HSE06 predicts that the (F_{O} + F_{O}) complex in wurtzite beryllium monoxide (lowest formation energy configuration for each q) (remark: not checked against measurements) has a formation energy change ΔE_form of the defect in charge state 0 for a -1.5% hydrostatic change in cell volume of 183 meV, a formation energy change ΔE_form of the defect in charge state 0 for a +1.5% hydrostatic change in cell volume of -185 meV, a formation energy at -2% (001) biaxial strain relative to the unstrained crystal, q = 0 of 616 meV, a formation energy at +2% (001) biaxial strain relative to the unstrained crystal, q = 0 of -609 meV, a ΔE_form (-1% strain, uniaxial stress ∥ [100], q = 0, most stable orientation) of 90 meV and a ΔE_form (+1% strain, uniaxial stress ∥ [100], q = 0, most stable orientation) of -165 meV. HSE06 gives the (Hf_{La} + Hf_{La}) complex in hexagonal lanthanum(III) oxide (lowest formation energy configuration for each q) (remark: depends on the cell's size; it may have changed its form; not checked against measurements) a variation in defect formation energy with Fermi level at the top of the valence band, charge state -2, isotropic volume change of -1.5% of -16 meV and a change in defect formation energy at +1% strain under uniaxial stress along [100] for charge state -2, most favorable orientation, Fermi level at the VBM of -115 meV. HSE06 predicts that Bi on Si's site next to interstitial Si in diamond cubic Si in Fd-3m (in its lowest form at each charge) has a variation in defect formation energy with Fermi level at the top of the valence band, charge state +1, isotropic volume change of -1.5% of 238 meV, a variation in defect formation energy with Fermi level at the top of the valence band, charge state +1, isotropic volume change of +1.5% of -234 meV, a formation energy shift for q = +1 at E_F = E_V under -2% in-plane biaxial strain on (001), energetically preferred orientation of 468 meV, a formation energy shift for q = +1 at E_F = E_V under +2% in-plane biaxial strain on (001), energetically preferred orientation of -242 meV, a change in defect formation energy at -1% strain under uniaxial stress along [110] for charge state +1, most favorable orientation, Fermi level at the VBM of 132 meV and a change in defect formation energy at +1% strain under uniaxial stress along [110] for charge state +1, most favorable orientation, Fermi level at the VBM of -84 meV. HSE06 gives the (In_{Hf} + Ta_{Hf}) complex in monoclinic hafnium dioxide in P2₁/c, monoclinic (lowest formation energy configuration for each q) (remark: the supercell may bias an open shell's anisotropy; not checked against measurements) a variation in defect formation energy with Fermi level at the top of the valence band, charge state +1, isotropic volume change of -1.5% of -6 meV, a variation in defect formation energy with Fermi level at the top of the valence band, charge state +1, isotropic volume change of +1.5% of -12 meV, a strain-induced shift in formation energy under -2% in-plane biaxial strain on (001), q = +1, E_F = E_VBM of -142 meV, a strain-induced shift in formation energy under +2% in-plane biaxial strain on (001), q = +1, E_F = E_VBM of 42 meV, a formation energy relative to the unstrained crystal at -1% strain under [100] uniaxial stress, charge +1, Fermi energy at the valence band edge of -20 meV and a formation energy relative to the unstrained crystal at +1% strain under [100] uniaxial stress, charge +1, Fermi energy at the valence band edge of 14 meV. HSE06 predicts that the (Zn_{Al} + Cuᵢ) complex in alpha-aluminium oxide in R3̄c, rhombohedral (lowest formation energy configuration for each q) (remark: not checked against measurements) has a formation energy change ΔE_form of the defect in charge state 0 for a -1.5% hydrostatic change in cell volume of 391 meV, a formation energy change ΔE_form of the defect in charge state 0 for a +1.5% hydrostatic change in cell volume of -383 meV, a formation energy at -2% (001) biaxial strain relative to the unstrained crystal, q = 0 of 746 meV, a formation energy at +2% (001) biaxial strain relative to the unstrained crystal, q = 0 of -742 meV, a ΔE_form (-1% strain, uniaxial stress ∥ [100], q = 0, most stable orientation) of 128 meV and a ΔE_form (+1% strain, uniaxial stress ∥ [100], q = 0, most stable orientation) of -134 meV. HSE06 predicts that the (Mg_{B} + Hᵢ) complex in BN (boron nitride) in F4̄3m, cubic (lowest formation energy configuration for each q) (remark: a charge isn't stable at this strain; not checked against measurements) has a variation in defect formation energy with Fermi level at the top of the valence band, charge state +1, isotropic volume change of -1.5% of 465 meV, a variation in defect formation energy with Fermi level at the top of the valence band, charge state +1, isotropic volume change of +1.5% of -456 meV, a formation energy shift for q = +1 at E_F = E_V under -2% in-plane biaxial strain on (001), energetically preferred orientation of 1003 meV, a formation energy shift for q = +1 at E_F = E_V under +2% in-plane biaxial strain on (001), energetically preferred orientation of -833 meV, a change in defect formation energy at -1% strain under uniaxial stress along [110] for charge state +1, most favorable orientation, Fermi level at the VBM of 272 meV and a change in defect formation energy at +1% strain under uniaxial stress along [110] for charge state +1, most favorable orientation, Fermi level at the VBM of -236 meV. HSE06 gives Mg on Si's site next to P on Si's site in 4H-SiC in P63mc (in its lowest form at each charge) (remark: not checked against measurements) a variation in defect formation energy with Fermi level at the top of the valence band, charge state -1, isotropic volume change of -1.5% of 106 meV, a variation in defect formation energy with Fermi level at the top of the valence band, charge state -1, isotropic volume change of +1.5% of -106 meV, a strain-induced shift in formation energy under -2% in-plane biaxial strain on (001), q = -1, E_F = E_VBM of 207 meV, a strain-induced shift in formation energy under +2% in-plane biaxial strain on (001), q = -1, E_F = E_VBM of -409 meV, a change in defect formation energy at -1% strain under uniaxial stress along [100] for charge state -1, most favorable orientation, Fermi level at the VBM of -18 meV and a change in defect formation energy at +1% strain under uniaxial stress along [100] for charge state -1, most favorable orientation, Fermi level at the VBM of -114 meV. HSE06 gives the (O_{As} + v_{Al}) complex in zinc blende aluminium arsenide (lowest formation energy configuration for each q) (remark: the spin is unsure; not checked against measurements) a formation energy change ΔE_form of the defect in charge state 0 for a -1.5% hydrostatic change in cell volume of -235 meV, a formation energy change ΔE_form of the defect in charge state 0 for a +1.5% hydrostatic change in cell volume of 208 meV, a strain-induced change in formation energy of the defect in charge state 0, most favourable orientation, (001) biaxial strain of -2% of -389 meV, a strain-induced change in formation energy of the defect in charge state 0, most favourable orientation, (001) biaxial strain of +2% of 236 meV, a ΔE_form (-1% strain, uniaxial stress ∥ [110], q = 0, most stable orientation) of -148 meV and a ΔE_form (+1% strain, uniaxial stress ∥ [110], q = 0, most stable orientation) of 12 meV. HSE06 predicts that the (As_{B} + Si_{B}) complex in cubic boron monoarsenide (lowest formation energy configuration for each q) (remark: the pair may not be bound; not checked against measurements) has a variation in defect formation energy with Fermi level at the top of the valence band, charge state +1, isotropic volume change of -1.5% of 436 meV, a variation in defect formation energy with Fermi level at the top of the valence band, charge state +1, isotropic volume change of +1.5% of -425 meV and a change in defect formation energy at -1% strain under uniaxial stress along [110] for charge state +1, most favorable orientation, Fermi level at the VBM of 249 meV. HSE06 predicts that the (F_{O} + Ga_{Zr}) complex in monoclinic zirconium oxide (lowest formation energy configuration for each q) (remark: not checked against measurements) has a variation in defect formation energy with Fermi level at the top of the valence band, charge state -2, isotropic volume change of -1.5% of 249 meV, a variation in defect formation energy with Fermi level at the top of the valence band, charge state -2, isotropic volume change of +1.5% of -227 meV, a strain-induced shift in formation energy under +2% in-plane biaxial strain on (001), q = -2, E_F = E_VBM of -470 meV, a formation energy relative to the unstrained crystal at -1% strain under [100] uniaxial stress, charge -2, Fermi energy at the valence band edge of 142 meV and a formation energy relative to the unstrained crystal at +1% strain under [100] uniaxial stress, charge -2, Fermi energy at the valence band edge of -149 meV. HSE06 gives the (Cd_{In} + O_{P}) complex in zinc blende indium monophosphide in F4̄3m, cubic (lowest formation energy configuration for each q) a formation energy change ΔE_form of the defect in charge state 0 for a -1.5% hydrostatic change in cell volume of -96 meV, a formation energy change ΔE_form of the defect in charge state 0 for a +1.5% hydrostatic change in cell volume of 85 meV, a strain-induced change in formation energy of the defect in charge state 0, most favourable orientation, (001) biaxial strain of -2% of -135 meV, a strain-induced change in formation energy of the defect in charge state 0, most favourable orientation, (001) biaxial strain of +2% of 91 meV, a ΔE_form (-1% strain, uniaxial stress ∥ [110], q = 0, most stable orientation) of -48 meV and a ΔE_form (+1% strain, uniaxial stress ∥ [110], q = 0, most stable orientation) of 4 meV. HSE06 gives the (Ga_{In} + W_{In}) complex in bixbyite indium sesquioxide (lowest formation energy configuration for each q) (remark: not checked against measurements) a variation in defect formation energy with Fermi level at the top of the valence band, charge state +3, isotropic volume change of -1.5% of -114 meV, a variation in defect formation energy with Fermi level at the top of the valence band, charge state +3, isotropic volume change of +1.5% of 101 meV, a formation energy shift for q = +3 at E_F = E_V under -2% in-plane biaxial strain on (001), energetically preferred orientation of -82 meV, a formation energy shift for q = +3 at E_F = E_V under +2% in-plane biaxial strain on (001), energetically preferred orientation of 167 meV, a change in defect formation energy at -1% strain under uniaxial stress along [110] for charge state +3, most favorable orientation, Fermi level at the VBM of -19 meV and a change in defect formation energy at +1% strain under uniaxial stress along [110] for charge state +3, most favorable orientation, Fermi level at the VBM of 16 meV. HSE06 predicts that N on O's site next to P on Si's site in ZrSiO4 in I41/amd (in its lowest form at each charge) (remark: not checked against measurements) has a variation in defect formation energy with Fermi level at the top of the valence band, charge state -2, isotropic volume change of -1.5% of 175 meV, a variation in defect formation energy with Fermi level at the top of the valence band, charge state -2, isotropic volume change of +1.5% of -187 meV, a strain-induced shift in formation energy under -2% in-plane biaxial strain on (001), q = -2, E_F = E_VBM of 81 meV, a strain-induced shift in formation energy under +2% in-plane biaxial strain on (001), q = -2, E_F = E_VBM of -134 meV, a change in defect formation energy at -1% strain under uniaxial stress along [100] for charge state -2, most favorable orientation, Fermi level at the VBM of 12 meV and a change in defect formation energy at +1% strain under uniaxial stress along [100] for charge state -2, most favorable orientation, Fermi level at the VBM of -30 meV. HSE06 predicts that the (Ge_{Al} + S_{N}) complex in wurtzite aluminium nitride (lowest formation energy configuration for each q) (remark: the pair may not be bound; not checked against measurements) has a variation in defect formation energy with Fermi level at the top of the valence band, charge state +2, isotropic volume change of -1.5% of 264 meV, a variation in defect formation energy with Fermi level at the top of the valence band, charge state +2, isotropic volume change of +1.5% of -257 meV, a strain-induced shift in formation energy under -2% in-plane biaxial strain on (001), q = +2, E_F = E_VBM of 174 meV, a strain-induced shift in formation energy under +2% in-plane biaxial strain on (001), q = +2, E_F = E_VBM of -145 meV, a change in defect formation energy at -1% strain under uniaxial stress along [100] for charge state +2, most favorable orientation, Fermi level at the VBM of 18 meV and a change in defect formation energy at +1% strain under uniaxial stress along [100] for charge state +2, most favorable orientation, Fermi level at the VBM of -24 meV. HSE06 gives F on N's site next to In on Ga's site in wurtzite GaN in P63mc (in its lowest form at each charge) (remark: not checked against measurements) a formation energy change ΔE_form of the defect in charge state 0 for a -1.5% hydrostatic change in cell volume of 207 meV, a formation energy change ΔE_form of the defect in charge state 0 for a +1.5% hydrostatic change in cell volume of -208 meV, a formation energy at -2% (001) biaxial strain relative to the unstrained crystal, q = 0 of 208 meV, a formation energy at +2% (001) biaxial strain relative to the unstrained crystal, q = 0 of -363 meV, a ΔE_form (-1% strain, uniaxial stress ∥ [100], q = 0, most stable orientation) of -16 meV and a ΔE_form (+1% strain, uniaxial stress ∥ [100], q = 0, most stable orientation) of -91 meV. HSE06 predicts that Al on Ge's site next to F on O's site in alpha-quartz GeO2 in P3121 (in its lowest form at each charge) (remark: not checked against measurements) has a formation energy change ΔE_form of the defect in charge state 0 for a -1.5% hydrostatic change in cell volume of 17 meV, a formation energy change ΔE_form of the defect in charge state 0 for a +1.5% hydrostatic change in cell volume of -19 meV, a formation energy at -2% (001) biaxial strain relative to the unstrained crystal, q = 0 of 33 meV, a formation energy at +2% (001) biaxial strain relative to the unstrained crystal, q = 0 of -43 meV, a ΔE_form (-1% strain, uniaxial stress ∥ [100], q = 0, most stable orientation) of -3 meV and a ΔE_form (+1% strain, uniaxial stress ∥ [100], q = 0, most stable orientation) of -19 meV.